DFT results

When As on Ge's site next to a vacancy of Ge in diamond-cubic Ge in Fd-3m (at the measured lattice, charge -1, atom: Ge with 3 Ge at 2.50 to 2.51 Å, 2.0 Å from the defect) is calculated with HSE06 ΔSCF on r²SCAN geometries (remark: such values missed their lab check; the ground state's spin is unsure; one k-point can split like atoms by about 0.3 eV), the core-level Ge 2p binding-energy shift (relative to the perfect crystal) is -0.93 eV.